Computed values

| Crystal | Space group | Functional | Real part of the dielectric function at 633 nm | ε_2 at 633 nm |
|---|---|---|---|---|
| orthorhombic Sc3ZrNi2 | Pmc21, #26 | r2SCAN | 3.2 | 19 |
| Ca2AgAl7 | P4mm | r2SCAN | 2.9 | 35 |
| tetragonal La5Ag | P4/mmm, #123 | r2SCAN | -7.7 | 21 |
| monoclinic CsRb2HfBr8 | P2/m, #10 | r2SCAN+rVV10 | 2.7 | 0.07 |